Pr2O3 (0001) [P-3m1]/TiO2 (110) [P4_2/mnm] heterostructure by r²SCAN+rVV10 with HSE06 band edges (remark: 4f levels left out) -> valence band offset ΔEv (positive if lower in the substrate) 0.515 eV, conduction band offset ΔEc (positive if lower in the substrate) 2.34 eV
bilayer CaPS3 by r²SCAN+rVV10 (remark: this method failed a lab check: work of separation) -> interfacial work of separation 0.195 J/m2
Sb2Se3 (100) [Pnma]/AlP (100) [F-43m] heterostructure by r²SCAN+rVV10 with HSE06 band edges -> valence band offset ΔEv (positive if lower in the substrate) 0.361 eV, conduction band offset ΔEc (positive if lower in the substrate) -0.563 eV
R-3m RbSmS2(0001) on P63/mmc GaS(0001) by r²SCAN+rVV10 -> separation work 0.184 J/m2, d_min (film–substrate) 3.42 Å, dipole-induced potential shift at the interface -1.93 eV
P21/m TaSe3(001) on R-3m HgIn(01-12) by r²SCAN+rVV10 -> separation work 0.703 J/m2, d_min (film–substrate) 2.76 Å, work function of the film minus that of the substrate 1.63 eV
Fm-3m HoN(100) on R-3m BaSiF6(11-20) by r²SCAN+rVV10 with HSE06 band edges (remark: 4f levels left out) -> valence band offset ΔEv (positive if lower in the substrate) 6.70 eV, conduction band offset ΔEc (positive if lower in the substrate) -2.78 eV
BeO (10-10) [P6_3mc]/BaTiO3 (210) [P4mm] heterostructure by r²SCAN+rVV10 with HSE06 band edges -> valence band offset ΔEv (positive if lower in the substrate) -1.46 eV, conduction band offset ΔEc (positive if lower in the substrate) 4.85 eV
InOCl/WTeSe bilayer by r²SCAN+rVV10 -> binding energy per unit area 11.9 meV/Å^2, interlayer distance d 3.37 Å, interface dipole (ID) 0.0116 eV